We ran r2SCAN + spin-orbit coupling on strontium tin telluride (Sr3SnTe4) (P4/mmm) (remark: The undoped crystal's own electrons and holes change the coefficient by 10 μV/K or more up to 10¹⁸ per cm³ at 900 K, and the second set's often at heavier doping and lower temperature too. Those values hang on the gap, and on giving electrons and holes the same relaxation time. r2SCAN usually makes a gap too narrow. HSE06 gives these bands a gap of 1.06 eV) and found that its undoped Seebeck coefficient (600 K) is 34 μV/K and its undoped Seebeck coefficient (900 K) is -14 μV/K.
When dibarium silicide (Pnma) is calculated with r2SCAN + spin-orbit coupling (remark: The undoped crystal's own electrons and holes change the coefficient by 10 μV/K or more up to 10¹⁸ per cm³ at 300 K, up to 10¹⁹ at 600 K and up to 10²⁰ at 900 K, and the second set's often at heavier doping and lower temperature too. Those values, of which some even have their sign reversed, hang on the gap, and on giving electrons and holes the same relaxation time. r2SCAN usually makes a gap too narrow. HSE06 gives these bands a gap of 0.32 eV), the undoped Seebeck coefficient (a, 300 K) is -213 μV/K, the undoped Seebeck coefficient (a, 600 K) is -98 μV/K, the undoped Seebeck coefficient (a, 900 K) is -75 μV/K, the undoped Seebeck coefficient (b, 300 K) is 50 μV/K, the undoped Seebeck coefficient (b, 600 K) is 35 μV/K and the undoped Seebeck coefficient (b, 900 K) is 9 μV/K.
When ZnTe (F-43m) is calculated with r2SCAN + spin-orbit coupling, the undoped Seebeck coefficient (900 K) is -516 μV/K.
We ran r2SCAN + spin-orbit coupling on BaSr3Si2 (Pmc21) (remark: The undoped crystal's own electrons and holes change the coefficient by 10 μV/K or more up to 10¹⁹ per cm³ at 600 K and up to 10²⁰ at 900 K, and the second set's often at heavier doping and lower temperature too. Those values, of which some even have their sign reversed, hang on the gap, and on giving electrons and holes the same relaxation time. r2SCAN usually makes a gap too narrow. HSE06 gives these bands a gap of 0.56 eV) and found that its undoped Seebeck coefficient (c, 300 K) is -318 μV/K, its undoped Seebeck coefficient (c, 600 K) is -159 μV/K and its undoped Seebeck coefficient (c, 900 K) is -140 μV/K.
We ran HSE06 + spin-orbit coupling on magnesium mercury selenide (MgHgSe2) (Pmn2_1) and found that its undoped Seebeck coefficient (900 K) is -513 μV/K.
When Ba2SrBi2 intermetallic (Cmc2_1) is calculated with HSE06 + spin-orbit coupling, the undoped Seebeck coefficient (600 K) is -340 μV/K and the undoped Seebeck coefficient (900 K) is -315 μV/K.
When CuScTiS4 (Imma) is calculated with r2SCAN + spin-orbit coupling (remark: The undoped crystal's own electrons and holes change the coefficient by 10 μV/K or more up to 10²⁰ per cm³ at 300 K, up to 10²⁰ at 600 K and up to 10²⁰ at 900 K, and the second set's often at heavier doping and lower temperature too. Those values hang on the overlap, and on giving electrons and holes the same relaxation time. r2SCAN can close a real gap. HSE06 gives these bands a gap of 0.34 eV), the undoped Seebeck coefficient (a, 300 K) is 46 μV/K, the undoped Seebeck coefficient (a, 600 K) is 14 μV/K, the undoped Seebeck coefficient (a, 900 K) is -7 μV/K, the undoped Seebeck coefficient (b, 300 K) is -28 μV/K, the undoped Seebeck coefficient (b, 600 K) is 11 μV/K and the undoped Seebeck coefficient (b, 900 K) is 41 μV/K.
When sodium copper sulfide (Na2Cu4S3) (C2/m) is calculated with r2SCAN + spin-orbit coupling (remark: The undoped crystal's own electrons and holes change the coefficient by 10 μV/K or more up to 10¹⁹ per cm³ at 300 K, up to 10²⁰ at 600 K and up to 10²⁰ at 900 K, and the second set's often at heavier doping and lower temperature too. Those values hang on the gap, and on giving electrons and holes the same relaxation time. r2SCAN usually makes a gap too narrow. HSE06 gives these bands a gap of 0.78 eV), the undoped Seebeck coefficient (third, 300 K) is -244 μV/K, the undoped Seebeck coefficient (third, 600 K) is -182 μV/K and the undoped Seebeck coefficient (third, 900 K) is -159 μV/K.
We ran r2SCAN + spin-orbit coupling on magnesium zinc telluride (MgZn4Te5) (P3m1) and found that its undoped Seebeck coefficient (900 K) is -623 μV/K.
When Ga3AsS3 (Cm) is calculated with r2SCAN + spin-orbit coupling, the undoped Seebeck coefficient (900 K) is -372 μV/K.
We ran r2SCAN + spin-orbit coupling on Ga2SiSe (I-42d) and found that its undoped Seebeck coefficient (a, 600 K) is -452 μV/K, its undoped Seebeck coefficient (a, 900 K) is -297 μV/K, its undoped Seebeck coefficient (c, 600 K) is -585 μV/K and its undoped Seebeck coefficient (c, 900 K) is -365 μV/K.
When orthorhombic tungsten diphosphide is calculated with HSE06 + spin-orbit coupling, the undoped Seebeck coefficient (300 K) is 3 μV/K, the undoped Seebeck coefficient (600 K) is 3 μV/K and the undoped Seebeck coefficient (900 K) is 1 μV/K.